At the HSE06 ΔSCF on r2SCAN geometries level, amorphous In-Ga-O with In:Ga = 3:1 (defect-free, quenched sample 7) (remark: such values missed their lab check; a learned potential made the glass) shows a change in the average core-level separation E_b(O 1s) − E_b(In 3d) compared with the In2O3 crystal of -0.05 eV and a shift of the average ΔBE (O 1s − Ga 2p) from its value in crystalline β-Ga2O3 of -0.38 eV.